Computed values

| crystal | symmetry | system | method | remark | result |
|---|---|---|---|---|---|
| MgZr2C | P6_3/mmc | - | hybrid DFT (HSE06) | - | density of states within about 0.2 eV of the Fermi energy 0.546 states/eV per atom |
| Nb4N5 | I4/m | -0.8% biaxial strain in the (001) plane | DFT (r2SCAN) | - | density of states within about 0.2 eV of the Fermi energy 0.191 states/eV per atom; E_strained − E_unstrained 2.763 meV per atom; direction-averaged in-plane stress σ_ip (positive for tension) -5.092 GPa |
| InAl4As2Sb3 | Cm | - | optB88-vdW | - | electron band mass 0.08 m_0 |
| quaternary Heusler MnCoNiSn | F-43m | +1% biaxial strain in the (001) plane, other dimensions held | DFT (r2SCAN) | - | softest optical mode frequency at q = 0 (negative if unstable) 185.6 cm⁻¹ |
| Mg5Au | P4/mmm | on the lattice of Mg5Ni | WC | - | density of states within about 0.2 eV of the Fermi energy 0.374 states/eV per atom |
| ScRhCuSi | F-43m | - | DFT (r2SCAN) | - | theoretical E_g 0.00 eV |
| In3Al2P3As2 | Imm2 | -1% biaxial strain in the (001) plane | GFN1-xTB (tight binding) | - | E_strained − E_unstrained 1.024 meV per atom; direction-averaged in-plane stress σ_ip (positive for tension) -0.666 GPa |
| Ti4Nb4SeS3 | I4mm | - | vdW-DF-cx | - | density of states within about 0.4 eV of the Fermi energy 0.651 states/eV per atom |
| Zr4SnC2Se | P-6m2 | - | DFT (r2SCAN) | - | formation energy per atom -1.16 eV atom⁻¹ |
| CaMnBr5Cl | P1 | - | hybrid DFT (HSE06) | - | theoretical E_g 1.06 eV |
| Rh2ZnIn | P4/mmm | - | PET-MAD-S 1.6 (machine-learned potential) | - | VRH shear modulus G 82.70 GPa; VRH Young's modulus 211.8 GPa; C11 254.5 GPa; C12 113.0 GPa; C13 112.9 GPa; C33 258.4 GPa |
| CdZn3W4O16 | P2 | +1% biaxial strain in the (100) plane | DFT (r2SCAN) | without LO-TO splitting | highest phonon wavenumber at q = 0 (without LO–TO splitting) 898 cm⁻¹ |
| WRu2Zn | Fm-3m | at 7.5 GPa | hybrid DFT (HSE06) | - | softest optical mode frequency at q = 0 (negative if unstable) 150.8 cm⁻¹ |
| Pt3Cu | Cmmm | - | rSCAN | - | volume 14.5 Å³/atom |
| MgSc2SnO6 | R3 | - | DFT (r2SCAN) | - | unit-cell parameter a 5.294 angstrom; unit cell dimension c 14.20 angstrom; density 4.753 g/cm³; mean NN distance 2.048 angstrom; min. O–1NN distance 2.037 angstrom; longest O–X distance (X = first-shell neighbor) 2.213 angstrom |
| Ru | Fm-3m | - | AM05 | - | density of states within about 0.4 eV of the Fermi energy 1.076 states/eV per atom |